Calculated properties

Ba2HgCrO6 [P-1]
functional: DFT (r2SCAN)
nearest-neighbour Cr–O distance: 1.64 angstrom
nearest-neighbour Hg–O distance: 1.97 angstrom
nearest-neighbour Ba–O distance: 2.54 angstrom

Ba3Mg4Ga4 [Immm]
functional: DFT (r2SCAN)
shortest Ga–Ga bond length: 2.54 angstrom
nearest-neighbour Mg–Ga distance: 2.76 angstrom
nearest-neighbour Ba–Ga distance: 3.63 angstrom

NiRuZnSn [F-43m]
functional: DFT (r2SCAN)
nearest-neighbour Ni–Sn distance: 2.65 angstrom
nearest-neighbour Ru–Zn distance: 2.65 angstrom

Y2MgNi4Ge3 [P-4m2]
functional: DFT (r2SCAN)
nearest-neighbour Ni–Ge distance: 2.30 angstrom
nearest-neighbour Mg–Ni distance: 2.46 angstrom
nearest-neighbour Y–Ge distance: 3.07 angstrom

CuScW2O8 [P-1]
functional: DFT (r2SCAN)
nearest-neighbour W–O distance: 1.78 angstrom
nearest-neighbour Cu–O distance: 1.82 angstrom
nearest-neighbour Sc–O distance: 2.10 angstrom

ZnIn8 [I4/mmm]
functional: DFT (r2SCAN)
shortest In–In bond length: 3.18 angstrom
nearest-neighbour Zn–In distance: 3.21 angstrom

Hg4MnSe5 [I-4]
functional: r2SCAN+rVV10
nearest-neighbour Mn–Se distance: 2.52 angstrom
nearest-neighbour Hg–Se distance: 2.65 angstrom

Pb3Te2I2 [C2/m]
functional: r2SCAN+rVV10
nearest-neighbour Pb–Te distance: 3.09 angstrom
nearest-neighbour Pb–I distance: 3.23 angstrom

Rb2CuF6 [I4/mmm]
functional: DFT (r2SCAN)
nearest-neighbour Cu–F distance: 1.75 angstrom
nearest-neighbour Rb–F distance: 2.97 angstrom

C5H4CdN10 [P-1]
functional: r2SCAN+rVV10
nearest-neighbour C–H distance: 1.08 angstrom
shortest N–N bond length: 1.14 angstrom
nearest-neighbour C–N distance: 1.33 angstrom
nearest-neighbour Cd–N distance: 2.29 angstrom

ZrPd7Sb2 [I4/mmm]
functional: DFT (r2SCAN)
nearest-neighbour Pd–Sb distance: 2.69 angstrom
shortest Pd–Pd bond length: 2.82 angstrom
nearest-neighbour Zr–Pd distance: 2.82 angstrom

Ag2TcF7 [C2/c]
functional: DFT (r2SCAN)
nearest-neighbour Tc–F distance: 1.93 angstrom
nearest-neighbour Ag–F distance: 2.42 angstrom